DFT results

Q: What does r2SCAN meta-GGA give for an In atom (bonded to 6 O; 3.29 Å from the defect) at an O vacancy holding one H (charge +1; as H on metal; the missing O was bonded to 2 In and 2 Zn; nearest metals Zn at 1.9 Å, In at 2.0 Å, Zn at 2.3 Å, In at 2.4 Å and Zn at 3.3 Å) in amorphous In-Zn oxide (In:Zn = 1:2) (remark: not checked against measurements; a learned potential made the glass; without the cell's charged background, about 0.2 eV higher per unit of positive charge; with the core hole its sign may differ)?
A: The initial-state contribution to the In 1s binding energy shift from the average over In atoms in the defect-free film is -0.11 eV and the In 1s BE shift (initial state only, same atom, defective minus pristine) is -0.07 eV.

Q: What does r2SCAN meta-GGA give for a Si dangling bond (backed by two Si and one O) with added NH2 near the interface of HfO2/SiO2 on Si(001) (depth 0.5 Å in the Si, lower (001) face against SiO₂, interface 4) (remark: one site in one model; the site was built around H, so may be tight; a lower structure may be missing; its depth differs with its charge; not checked against measurements)?
A: The ΔE_rxn for passivation against N₂ and H₂ molecules at a mid-gap EF of Si (negative exothermic) is -2.81 eV and the energy of passivation by NH₃ with elimination of 1/2 H₂ (EF midway between the Si VBM and CBM, negative if exothermic) is -1.82 eV.